ωB97M-V//r²SCAN+rVV10 predicts that MgCp2 adsorbed on Si0.5Ge0.5(100), with OH on each dimer's Si and H on its Ge, on alternate sides of the row (associative (non-dissociative) adsorption at 0.82 nm⁻²) (remark: not checked against measurements; one random arrangement of the alloy) has an E<sub>ad</sub> (negative values indicate attraction to the surface) of -0.95 eV.
CCSD(T)//ωB97X-D3(BJ) gives gas-phase dissociative attachment (e + WCl<sub>4</sub>(NH<sub>2</sub>) → NH<sub>2</sub> + WCl<sub>4</sub>⁻) (remark: not checked against measurements) a thermochemical threshold E<sub>th</sub>(0 K) of 0.89 eV.
HISS + transition-state theory with r²SCAN prefactors gives hydrogen interstitial in melt-quenched amorphous InGaZnO<sub>4</sub> (3 K/ps) (S1 (168-atom structural model)) (remark: a learned potential made the glass; the activation energy is too high, to judge by measurements; corrected for the glass's own relaxation) a log₁₀(D / cm² s⁻¹) in charge state +1 at 100 °C of -19.5, a log₁₀(D / cm² s⁻¹) in charge state +1 at 200 °C of -15.4, a log₁₀(D / cm² s⁻¹) in charge state +1 at 300 °C of -12.8 and a log₁₀(D / cm² s⁻¹) in charge state +1 at 400 °C of -11.0.
DFT (r2SCAN) gives Bi migration by the vacancy mechanism in Ru2Al3 in I4/mmm (starting from Bi on Ru's site and a vacancy of Ru, whose lowest pair has Bi moved to Al's site) (remark: not checked against measurements; an upper bound; activation energies built on it missed their lab check) an in-plane migration barrier, (001) plane of 3.68 eV, an E<sub>m</sub> (3D), upper bound of 7.41 eV and a highest transition-state energy among the impurity hops, referenced to the ground-state impurity–vacancy complex of 2.18 eV.
ωB97M-V//r²SCAN+rVV10 predicts that the reaction SiH2Br2(g) → SiH2Br* + Br* (dissociative adsorption) at neighbouring atoms of two dimers in one row (bare Si and bare Si) on otherwise H-saturated Si(001)(2×1) (surface cell area 2.36 nm²) (remark: not checked against measurements) has a binding energy before reaction (negative if bound) of -0.73 eV and a reaction energy relative to the separated reactants of -3.00 eV.
LAK on r²SCAN geometries predicts that an O atom (bonded to 2 Ga; 2.26 Å from the defect) at interstitial H (charge -1; as a hydroxyl; nearest metals Ga at 2.4 Å, Ga at 2.5 Å, Ga at 2.8 Å, In at 2.9 Å and In at 3.2 Å) in amorphous In-Ga-O with In:Ga = 1:2 (remark: such values missed their lab check; a learned potential made the glass; metals trap two of the electrons, and in HSE06 such forms are almost never as stable as charge +1; includes a lasting rearrangement of the glass) has a ¹⁷O C_Q of -4.84 MHz.
HSE06 ΔSCF on r²SCAN+rVV10 geometries predicts that an N atom (bonded to H and 2 C, and to Ti of the surface) of intact adsorbed HNMe2 on bare (101) surface of anatase TiO<sub>2</sub> (surface concentration Γ = 0.86 nm⁻²) (remark: not checked against measurements) has a N 1s BE shift relative to N bonded to H and 2 C in gaseous HNMe2 of 0.65 eV.
hybrid DFT (HSE06) gives V_O–2H complex near the interface of a-HfO<sub>2</sub> on a-InGa<sub>3</sub>Zn<sub>2</sub>O<sub>8</sub> (in the amorphous InGa<sub>3</sub>Zn<sub>2</sub>O<sub>8</sub>, 0.7 Å away from interface 1) (remark: one site in one model; one charge is only metastable; the passivant doesn't stay bonded at the defect; includes a wider rearrangement of the stack; this method missed its lab check) a thermodynamic transition level ε(+4/+3) relative to the valence band maximum of amorphous InGa<sub>3</sub>Zn<sub>2</sub>O<sub>8</sub> of 4.63 eV.
rev-vdW-DF2 predicts that the decomposition of Al(C2H5)2(Cp)* into Al(C<sub>2</sub>H<sub>5</sub>)<sub>2</sub>* and (Cp)* on Al/Sc-terminated Al<sub>3</sub>Sc(111) (remark: this method missed its lab check; an adsorbate's ring lies on the surface, and has nearly left its metal) has an activation energy from the adsorbed reactant of 0.15 eV.
hybrid DFT (HSE06) gives Gd on In's site in In3AlAs4 in P-43m (an ordered alloy, with the pure elements as reservoirs) (remark: the guest's 4f shell is frozen; not checked against measurements) a defect formation energy at mid-gap of -1.07 eV, a q minimizing the formation energy E<sub>f</sub>(q) at E<sub>F</sub> = E<sub>g</sub>/2 above the VBM of 0.00 e and a formation energy in the 0 charge state with the Fermi level at the valence band maximum of -1.07 eV.
PBEsol ΔSCF on r²SCAN+rVV10 geometries predicts that a Si atom (in H2ISi; bonded to 2 H and I, and to N of the surface) of reacted SiH2I2 (split into H2ISi (on N and Si) and I (on Si)) on β-Si<sub>3</sub>N<sub>4</sub> (0001) surface without adsorbates (surface concentration Γ = 0.67 nm⁻²) (remark: not checked against measurements; the surface is metastable, as it has a lower form; other products may be lower) has a Si 2p3/2 core-level shift relative to Si bonded to 2 H and 2 I in gas-phase SiH<sub>2</sub>I<sub>2</sub> of -0.79 eV.
optB88-vdW//rev-vdW-DF2 gives the overall deposition reaction IrH(PF<sub>3</sub>)<sub>4</sub>(g) + 4 N<sub>2</sub>O(g) → Ir(s) + 4 POF<sub>3</sub>(g) + 1/2 H<sub>2</sub>(g) + 4 N<sub>2</sub>(g) (remark: this method missed its lab check, putting depositions too far uphill) a reaction energy (electronic) of -10.52 eV, a reaction Gibbs energy at 200 °C with all gaseous species at partial pressures of 1 bar of -13.06 eV, a reaction Gibbs energy at 300 °C with all gaseous species at partial pressures of 1 bar of -13.53 eV and a reaction Gibbs energy at 400 °C with all gaseous species at partial pressures of 1 bar of -14.00 eV.
RPBE//rev-vdW-DF2 predicts that the bond-breaking step N<sub>2</sub>H<sub>4</sub>* → NH<sub>2</sub>NH* + hydrogen adatom on rhodium (111) with a preadsorbed PF<sub>3</sub> density of 3.0 nm⁻² (1.01 nm² surface supercell) (remark: not checked against measurements) has a ΔE<sub>r</sub> (each adsorbed species calculated separately) of -0.12 eV.
HSE06 on r²SCAN geometries predicts that an O atom (bonded to 1 Ga and 2 Zn; 2.94 Å from the defect) at an O vacancy holding two H (charge 0; as two H on metals; the missing O was bonded to 1 Ga and 3 Zn; nearest metals Ga at 1.6 Å, Zn at 2.1 Å, Zn at 2.2 Å, Zn at 3.0 Å and Zn at 3.5 Å) in amorphous Ga-Zn oxide (Ga:Zn = 1:5) (remark: such values missed their lab check; a learned potential made the glass; includes a lasting rearrangement of the glass) has a ¹⁷O C_Q of 4.13 MHz.
DFT (r2SCAN) gives an O atom (bonded to 4 Zn; 3.42 Å from the defect) at interstitial H (charge -1; as a hydroxyl; nearest metals Zn at 2.5 Å, Zn at 2.5 Å, Zn at 2.5 Å, Zn at 2.8 Å and Ga at 3.2 Å) in amorphous 1:1:4 indium-gallium-zinc oxide (remark: not checked against measurements; a learned potential made the glass; it may ionize in a larger cell; metals trap two of the electrons, and in HSE06 such forms are almost never as stable as charge +1; without the cell's charged background, about 0.2 eV higher per unit of positive charge; with the core hole its sign may differ) an O 1s binding energy shift in the initial-state approximation, relative to the O mean in the pristine film of -0.41 eV and an initial-state O 1s core-level binding energy shift relative to the same atom in the defect-free structure of 0.05 eV.
harmonic transition-state theory on optB88-vdW//rev-vdW-DF2 gives the reaction H2* + Cl* → HCl* + H* on Si-terminated MnP-type RhSi(011) (axes b < a < c) precovered with 8.8 Cl per nm² (1.58 nm² surface supercell) (remark: the same calculation in rev-vdW-DF2 missed its lab check on clean surfaces' barriers) a lg(k<sub>f</sub>/s⁻¹) at 200 °C, site-normalised, unit coverages of 6.3, a lg(k<sub>f</sub>/s⁻¹) at 300 °C, site-normalised, unit coverages of 7.5, a lg(k<sub>f</sub>/s⁻¹) at 400 °C, site-normalised, unit coverages of 8.3 and a 300 °C reverse rate constant per site at unit coverages, log10(k/s⁻¹) of 7.6.